DFT results

| Compound | Symmetry | Case | Theory | Remark | Top optical phonon [cm-1] |
|---|---|---|---|---|---|
| Zr3Mg | Pmmm | on the lattice of Zr3Zn | HISS | without LO-TO splitting | 284 |
| stannite Cu₂CdSiTe₄ | - | (110) in-plane biaxial strain of +2% | DFT (PBEsol) | without LO-TO splitting | 338 |
| LaZrSbO₆ | P312, trigonal | - | DFT (r2SCAN) | without LO-TO splitting | 658 |
| Fr2PdH6 | Fm-3m | at 3 GPa | DFT (r2SCAN) | without LO-TO splitting | 1995 |
| V₅TaIr₂ | P4̄m2, tetragonal | - | DFT (PBEsol) | without LO-TO splitting | 356 |
| HgMg₅S₄Te₂ | R3, rhombohedral | - | DFT (r2SCAN) | without LO-TO splitting | 350 |
| Na₂Li₄AsSb | Pmm2, orthorhombic | - | DFT (PBEsol) | without LO-TO splitting | 423 |
| L12 TiCo₃ | - | (110) in-plane biaxial strain of +1.2% | DFT (r2SCAN) | doubtful; without LO-TO splitting | 295 |
| TaRhFe | P6₃/mmc, hexagonal | - | hybrid DFT (HSE06) | without LO-TO splitting | 295 |
| Li2H6PtO6 | P-3 | -2.25% biaxial strain in the (0001) plane, other dimensions held | HSE06+D3 | without LO-TO splitting | 3662 |
| Cd₃ZnSe₂Te₂ | R3m, rhombohedral | - | DFT (LDA) | without LO-TO splitting | 201 |
| Ti₃Ir₂CoAl₃ | P6̄2m, hexagonal | - | HISS | without LO-TO splitting | 405 |
| theta-TaN | - | (101̄0) in-plane biaxial strain of +0.75% | DFT (r2SCAN) | without LO-TO splitting | 530 |
| MgLa₂HfO₆ | R3, rhombohedral | - | DFT (PBEsol) | without LO-TO splitting | 703 |
| SrNi2Si | R-3m | - | PET-OMat-S (machine-learned potential) | without LO-TO splitting | 358 |
| AgSeF6 | Fm-3m | on the lattice of AgTeF6 | DFT (r2SCAN) | without LO-TO splitting | 446 |
| Ba₄Te₃O | Pm3̄m, cubic | - | PET-MAD-S 1.6+D3(BJ) (machine-learned potential) | without LO-TO splitting | 137 |
| HfCuNiAl | P63mc | - | DFT (PBEsol) | without LO-TO splitting | 347 |
| Rb2ZrCl6 | R-3 | +3.6% biaxial strain in the (11-20) plane, other dimensions held | r2SCAN+D3(BJ) | doubtful: a control may not isolate what it is meant to, or may not be quite as described; without LO-TO splitting | 324 |
| Hg₆SSe₂Te₃ | P3m1, trigonal | - | DFT (PBEsol) | without LO-TO splitting | 235 |
| monoclinic NiP₂ | - | under biaxial strain of +3% in the (010) plane, other dimensions fixed | GAM | without LO-TO splitting | 450 |
| MgLu₂SiO₆ | R3̄, rhombohedral | - | DFT (r2SCAN) | without LO-TO splitting | 782 |
| SrThCl₆ | R3̄, rhombohedral | - | PET-MAD-S 1.6 (machine-learned potential) | without LO-TO splitting | 304 |
| LaYPt2 | Amm2 | - | hybrid DFT (HSE06) | without LO-TO splitting | 152 |
| TiB₃N₄ | Pm, monoclinic | - | GFN1-xTB (tight binding) | without LO-TO splitting | 1113 |
| Pt2AuCu | P4/mmm | - | MACE-MPA-0 (machine-learned potential) | without LO-TO splitting | 199 |
| In₃AlNAs₃ | Cm, monoclinic | - | PET-OMat-S (machine-learned potential) | without LO-TO splitting | 449 |
| antiperovskite Sc₃InN | - | [110] axis strained uniaxially by -3.6% | DFT (r2SCAN) | without LO-TO splitting | 517 |
| YIn₂Te₂S₂ | Cm, monoclinic | - | DFT (r2SCAN) | without LO-TO splitting | 240 |
| LuTeCl | P4/nmm, tetragonal | - | DFT (r2SCAN) | without LO-TO splitting | 285 |
| RhCo₅ | P4/mmm, tetragonal | - | SevenNet-l3i5 (machine-learned potential) | without LO-TO splitting | 242 |
| Fr₂Ga₂As₂O | C2/m, monoclinic | - | r2SCAN+D3(BJ) | without LO-TO splitting | 639 |